r2SCAN+rVV10 predicts that monoclinic Cs4Hf3Se14 (cesium hafnium selenide) (C2/c) has a mean Bader effective charge Q_B of Cs of 0.81 e, a mean Bader effective charge Q_B of Hf of 2.02 e and a mean Bader effective charge Q_B of Se of -0.66 e.